PBEsol on HSE06 geometries gives Si on La's site next to Zr on La's site in hexagonal La2O3 in P-3m1 (charge +1, spin 1/2, about Cs symmetry, nucleus: La with 7 O at 2.40 to 2.66 Å, 4.01 Å from the atom with the most spin, mean of 2 alike) (remark: hardly checked against measurements for such a metal; this charge is never the stable one; the isotropic part lacks core polarization) an isotropic ¹³⁹La hyperfine coupling a of 23.8 MHz and an axial ¹³⁹La hyperfine coupling b (A∥ = a + 2b) of 0.86 MHz.